r²SCAN+rVV10 gives NiPS₃ (space group R-3, #148) (calculated at 600 K) a lattice thermal conductivity within one 100 nm grain (a) of 4.4 W/(m K), a lattice thermal conductivity within one 100 nm grain (b) of 4.4 W/(m K) and a lattice thermal conductivity within one 100 nm grain (c) of 0.60 W/(m K). r2SCAN gives lanthanum beryllium indium sulfide (La₃BeInS₇) (space group P6₃, #173) (calculated at 300 K) a lattice thermal conductivity within one 100 nm grain (a) of 1.0 W/(m K), a lattice thermal conductivity within one 100 nm grain (b) of 1.0 W/(m K) and a lattice thermal conductivity within one 100 nm grain (c) of 1.7 W/(m K). r2SCAN gives intermetallic Nb₂Al (space group P4₂/mnm, #136) (calculated at 600 K) (remark: metallic, and in good metals electrons carry most of the heat; the lattice part leaves out scattering by electrons, so may be too high) a lattice thermal conductivity within one 100 nm grain (a) of 4.5 W/(m K), a lattice thermal conductivity within one 100 nm grain (b) of 4.5 W/(m K) and a lattice thermal conductivity within one 100 nm grain (c) of 7.3 W/(m K). r2SCAN predicts that magnesium indium gallium fluoride (MgInGaF₆) (space group P312, #149) (calculated at 300 K) has a lattice thermal conductivity within one 100 nm grain (a) of 1.3 W/(m K), a lattice thermal conductivity within one 100 nm grain (b) of 1.3 W/(m K) and a lattice thermal conductivity within one 100 nm grain (c) of 0.40 W/(m K). r2SCAN predicts that ZnPtTeO6 (space group P42nm) (at 600 K) has a lattice thermal conductivity within one 100 nm grain (a) of 5.6 W/(m K), a lattice thermal conductivity within one 100 nm grain (b) of 5.6 W/(m K) and a lattice thermal conductivity within one 100 nm grain (c) of 6.0 W/(m K). r²SCAN+U predicts that yttrium nickel rhodium oxide (Y₂NiRhO₆) (space group P2₁/c, #14) (calculated at 600 K) has a lattice thermal conductivity within one 100 nm grain (a) of 2.3 W/(m K), a lattice thermal conductivity within one 100 nm grain (b) of 2.5 W/(m K) and a lattice thermal conductivity within one 100 nm grain (c) of 2.2 W/(m K). r2SCAN predicts that Gd2Si2O7 (space group P21/c) (at 300 K) has a lattice thermal conductivity within one 100 nm grain (a) of 2.1 W/(m K), a lattice thermal conductivity within one 100 nm grain (b) of 2.4 W/(m K) and a lattice thermal conductivity within one 100 nm grain (c) of 2.2 W/(m K). r2SCAN predicts that Mg4GeSi (space group R-3m) (at 300 K) has a lattice thermal conductivity within one 100 nm grain (a) of 5.0 W/(m K), a lattice thermal conductivity within one 100 nm grain (b) of 5.0 W/(m K) and a lattice thermal conductivity within one 100 nm grain (c) of 4.4 W/(m K).